Simulation summary

compound, case, theory, remark, Gibbs free energy of the reactant complex relative to the separated reactants at 25 °C [kJ/mol], activation free energy from the separated reactants to the first transition state (Si–O bond formation) at 25 °C [kJ/mol], ΔG of the first intermediate (adduct) vs. separated reactants at 25 °C [kJ/mol], "ΔG(IM2) relative to isolated reactants (adduct, T = 25 °C) [kJ/mol]", "G_rel of the 3rd intermediate (adduct, T = 25 °C, zero at isolated reactants) [kJ/mol]", free energy of the third transition state (Si-N bond breaking) with respect to the isolated reactants at 25 °C [kJ/mol]
the aqueous cleavage of the Si-N bond of Si(NH2)3-NH2 (a cluster model of silicon nitride) by HO2⁻ (keeping its O-O bond), "3 further explicit waters, etchant at 1 mol/L, associative path", DLPNO-CCSD(T)/CBS//B3LYP-D4 plus ωB97M-V/SMD solvation, this method missed its lab check, 19.2, 52.2, 35.5, 11.9, 15.0, 20.0